Simulation summary

We ran r2SCAN+D3(BJ) on a two-dimensional structure of CaSb2F12 (space group No. 5) (1-layer-thick film) and found that its VBM depth below vacuum is 11.24 eV.
We ran PBEsol on Pt3NiRh3 (space group No. 63) and found that its formation energy from the elements is -0.02 eV/atom.
When Ru12Nb3Ta (space group No. 229) is calculated with GAM, the mean atomic volume is 14.7 Å^3/atom.
When Pd12TiZr3 (space group No. 164) is calculated with PBEsol, the mean atomic volume is 15.4 Å^3/atom.
We ran PBEsol on CuK3C4N4 (space group No. 161) and found that its lattice parameter along the a axis is 9.670 angstrom and its c is 16.88 angstrom.
We ran vdW-DF3-opt1 on AlIn3ScN5 (space group No. 44) and found that its calculated bandgap energy is 0.46 eV.
We ran HSE06 on the (010) face of NiNbHfSi2 (space group No. 12) (3.8 Å thick) and found that its density of states within about 0.2 eV of the Fermi energy is 0.253 states/eV per atom.
When the (11-20) face of rubidium bisulfide (RbHS) (space group No. 160) (12.9 Å thick) is calculated with HSE06, the calculated bandgap energy is 3.90 eV.
We ran r2SCAN on IrMn3TiHf3 (space group No. 47) (remark: doubtful) and found that its density of states within about 0.4 eV of the Fermi energy is 0.703 states/eV per atom, its spin polarization around the Fermi energy is -65.38 %, its largest on-site spin moment is 1.419 Bohr magnetons and its mixing enthalpy with respect to Pmmm Hf4Mn3Ir and Pmmm Ti4Mn3Ir is 23.07 meV atom⁻¹.
When neutral Se_i in In2CuAgSe2Te2 (space group No. 5) (32-atom supercell, elemental reference states) is calculated with r2SCAN+SOC (remark: doubtful: it includes the strain energy of another functional's geometry), the formation energy is 1.15 eV.
When V4SiSe8 (space group No. 216) is calculated with PET-OMat-S (machine-learned potential), the mean atomic volume is 20.1 Å^3/atom.
When C substituting for N (site 4 of 4) in In2Ga3AlN6 (space group R3) (1 in 12) is calculated with r2SCAN, the substitution energy E_sub is 3.40 eV.
When the (010) surface of BaCaZnAs2 (space group Cmc21) (8.5 Å film) is calculated with HSE06, the EA is 1.47 eV.
When neutral V_Au (next to 8 Au and 6 Mg) in SnAu4Mg2 (space group No. 12) (42-atom supercell, elemental reference states) is calculated with PBEsol (remark: doubtful), the formation energy is 0.73 eV.
We ran PBEsol on the (110) face of Hg2STe (space group No. 122) (6.6 Å thick) and found that its EA is 4.37 eV.
We ran HSE06 on a neutral Zr vacancy (15-fold site) in Zr2PdGe2 (space group C2/m) (30-atom cell, from the pure elements) (remark: doubtful: it includes the strain energy of another functional's geometry) and found that its formation energy is 3.77 eV.
When a neutral Zn-on-W antisite (site 1 of 3) in MgZn3W4O16 (space group P2) (24-atom cell) is calculated with LDA, the total spin magnetic moment of the cell is 4 Bohr magnetons and the largest on-site spin moment is 0.871 Bohr magnetons.
When the (101) face of CuRh5Fe4 (space group No. 123) (11.7 Å thick) is calculated with HISS, the density of states within about 0.2 eV of the Fermi energy is 0.179 states/eV per atom, the spin polarization around the Fermi energy is -1.88 % and the largest on-site spin moment is 3.736 Bohr magnetons.
We ran HSE12+SOC on the (100) face of baryte (barium sulphate) (13.3 Å thick) (remark: doubtful: it includes the strain energy of another functional's geometry) and found that its surface energy per unit area is 0.57 J m-2.
When a thin film exposing the (101) face of CuIrRu (around 10 Å in thickness) is calculated with v2-sregTM, the density of states within about 0.2 eV of the Fermi energy is 0.979 states/eV per atom.
We ran LDA on the (10-10) face of AcOH (space group No. 166) (4.8 Å thick) (remark: doubtful: it includes the strain energy of another functional's geometry) and found that its surface energy per unit area is 1.21 J m-2.
We ran PBEsol on the (11-20) face of TlRuTeO6 (space group No. 149) (10.5 Å thick) and found that its EA is 5.72 eV.
When Pd substituting for Ru in RuCoCu2 (space group P4/mmm) (1 in 9) is calculated with vdW-DF-cx, the density of states within about 0.4 eV of the Fermi energy is 1.182 states/eV per atom, the spin polarization around the Fermi energy is -35.29 % and the largest on-site spin moment is 1.734 Bohr magnetons.
When neutral Ni_Ge in Sn2NiSrGe (space group No. 107) (25-atom supercell, elemental reference states) is calculated with r2SCAN+rVV10 (remark: doubtful: it includes the strain energy of another functional's geometry), the formation energy is 1.10 eV.